Computed values

When CdCN$_2$ (space group R$\bar{3}$m, No. 166) is calculated with DFT (PBEsol), the lowest optical phonon at the zone centre (negative if imaginary) is 193.9 cm⁻¹ and the lattice thermal conductivity across the c axis at 300 K is 5.701 W/(m K). We ran MACE-MPA-0 (machine-learned potential) on AgLa$_2$Y (space group P4mm, No. 99) and found that its lowest optical phonon at the zone centre (negative if imaginary) is 51.86 cm⁻¹. When Mg$_2$CdSn$_2$Te$_5$ (space group R3m, No. 160) (same cell size and shape as Mg$_2$CdZn$_2$Te$_5$) is calculated with PET-MAD-S 1.6 (machine-learned potential), the lowest optical phonon at the zone centre (negative if imaginary) is -36.42 cm⁻¹. We ran rVV10 on Sn2Cd3SeTe4 (space group R-3m) (on the lattice of Sn2Ge3SeTe4) and found that its lowest optical phonon at the zone centre (negative if imaginary) is 23.70 cm⁻¹. We ran HSE06 hybrid DFT on Mo$_2$GaC (space group R3m, No. 160) and found that its lowest optical phonon at the zone centre (negative if imaginary) is 116.4 cm⁻¹. When A15 V$_3$Sn (space group Pm$\bar{3}$n, No. 223) is calculated with DFT (PBEsol), the lowest optical phonon at the zone centre (negative if imaginary) is 92.44 cm⁻¹. We ran PET-OMat-S (machine-learned potential) on Zn$_6$S$_2$SeTe$_3$ (space group P3m1, No. 156) and found that its lowest optical phonon at the zone centre (negative if imaginary) is 26.38 cm⁻¹, its mean lattice thermal conductivity at 300 K is 5.337 W/(m K), its lattice thermal conductivity across the c axis at 300 K is 5.596 W/(m K), its lattice thermal conductivity along the c axis at 300 K is 4.819 W/(m K) and its mean lattice thermal conductivity at 300 K with a single isotope of each element is 5.477 W/(m K). We ran PET-OMat-S (machine-learned potential) on Ir3In2Al (space group P4/mmm) (+2.4% biaxial strain in the (001) plane) and found that its lowest optical phonon at the zone centre (negative if imaginary) is 56.95 cm⁻¹. When TaZr$_2$S$_5$Se (space group P3m1, No. 156) is calculated with rVV10, the lowest optical phonon at the zone centre (negative if imaginary) is 18.24 cm⁻¹. When La$_2$CrNiO$_6$ (space group R$\bar{3}$, No. 148) is calculated with r2SCAN meta-GGA (remark: doubtful: the run may have ended in a false, metastable or unconverged electronic or spin state), the lowest optical phonon at the zone centre (negative if imaginary) is -691.2 cm⁻¹. We ran r2SCAN meta-GGA on CuAlF$_6$ (space group R$\bar{3}$, No. 148) and found that its lowest optical phonon at the zone centre (negative if imaginary) is 162.4 cm⁻¹. When Sr₂MnWO₆ (space group #87) is calculated with PET-OMat-S (machine-learned potential) (remark: not the ground state), the lowest optical phonon at the zone centre (negative if imaginary) is -56.34 cm⁻¹.